{"compound": "cubic Sn2V12SiGe", "space_group": "Fm-3", "method": "vdW-DF2", "density of states within about 0.4 eV of the Fermi level [states/eV per atom]": 1.303}
{"compound": "TaCo3", "space_group": "R-3m", "method": "LDA", "density of states within about 0.4 eV of the Fermi level [states/eV per atom]": 1.156}
{"compound": "orthorhombic calcium copper oxide CaCu2O3", "space_group": "Pmmn", "system": "-1% biaxial strain in the (001) plane", "method": "HSE06", "density of states within about 0.4 eV of the Fermi level [states/eV per atom]": 0.196, "energy relative to the unstrained cell [meV/atom]": 1.466, "mean in-plane stress, positive in tension [GPa]": -1.945}
{"compound": "orthorhombic In2SnGeGa2Se6", "space_group": "Amm2", "method": "PBEsol", "density of states within about 0.4 eV of the Fermi level [states/eV per atom]": 0.379}
{"compound": "Mo3PtS7Te", "space_group": "Pm", "system": "+2.4% uniaxial strain along [100], other dimensions held", "method": "r2SCAN+D3(BJ)", "remark": "doubtful: the average over energy may be far from the value at the Fermi level itself, and can even change the other way", "density of states within about 0.4 eV of the Fermi level [states/eV per atom]": 0.147}
{"compound": "orthorhombic intermetallic IrCo6Ni5", "space_group": "Cmmm", "system": "+1.5% uniaxial strain along [001]", "method": "HISS", "density of states within about 0.4 eV of the Fermi level [states/eV per atom]": 0.337, "spin polarisation near the Fermi level [%]": -38.20, "largest spin moment on one atom [μB]": 2.102}
{"compound": "Cu2CdGeSe2Te2", "space_group": "P1", "system": "P1 order with 50% unlike pairs", "method": "OFR2", "density of states within about 0.4 eV of the Fermi level [states/eV per atom]": 0.359}
{"compound": "orthorhombic CoAg2GeSe4", "space_group": "Pmn2_1", "system": "spins up-down-up-down", "method": "LDA", "remark": "doubtful: this method may have relaxed the cell to another structure than the given one", "density of states within about 0.4 eV of the Fermi level [states/eV per atom]": 0.578, "largest spin moment on one atom [μB]": 1.531, "energy relative to the parallel start [meV per Co atom]": -22.82}
{"compound": "hexagonal scandium tin oxide Sc3SnO2", "space_group": "P6_3/mmc", "method": "rMS-RPBEl", "density of states within about 0.4 eV of the Fermi level [states/eV per atom]": 0.468}
{"compound": "orthorhombic intermetallic Ir5Al6", "space_group": "Immm", "method": "SCAN", "density of states within about 0.4 eV of the Fermi level [states/eV per atom]": 0.246}
{"compound": "rhombohedral lead silicide Pb3Si13", "space_group": "R3m", "system": "-1.5% uniaxial strain along [0001]", "method": "MS0", "density of states within about 0.4 eV of the Fermi level [states/eV per atom]": 0.086}
{"compound": "Ta2Nb2Cr6CoNi", "space_group": "P2/m", "method": "HSE06", "density of states within about 0.4 eV of the Fermi level [states/eV per atom]": 0.803}